Calculated properties

Task: estimate the r2SCAN result for Ru2Rh in Cm, no. 8.
Answer: real part ε_1 of the complex permittivity for 633 nm light -9.0 and imaginary permittivity ε″ at 633 nm 51

Task: estimate the r2SCAN result for Sc5FeCu4 in P4/mmm, no. 123.
Answer: real part ε_1 of the complex permittivity for 633 nm light -1.9 and imaginary permittivity ε″ at 633 nm 7.9

Task: estimate the r2SCAN result for Y6AuSe3S2 in C2/m, no. 12.
Answer: real part ε_1 of the complex permittivity for 633 nm light -4.5 and imaginary permittivity ε″ at 633 nm 9.3

Q: What does r2SCAN give for CaZrAs in I4/mmm, no. 139?
A: The real part ε_1 of the complex permittivity for 633 nm light is 2.0 and the imaginary permittivity ε″ at 633 nm is 7.1.

Task: estimate the r2SCAN result for SrAu3Sn in I4mm, no. 107.
Answer: real part ε_1 of the complex permittivity for 633 nm light -11 and imaginary permittivity ε″ at 633 nm 21

Task: estimate the r2SCAN result for YPd8P2 in C2/m, no. 12.
Answer: real part ε_1 of the complex permittivity for 633 nm light -7.3 and imaginary permittivity ε″ at 633 nm 19

Q: What does r2SCAN give for TaNbNi in Ima2, no. 46?
A: The real part ε_1 of the complex permittivity for 633 nm light is -4.2 and the imaginary permittivity ε″ at 633 nm is 27.

Task: estimate the r2SCAN result for ZrTa3N6 in P21/m, no. 11.
Answer: real part ε_1 of the complex permittivity for 633 nm light 9.8 and imaginary permittivity ε″ at 633 nm 3.9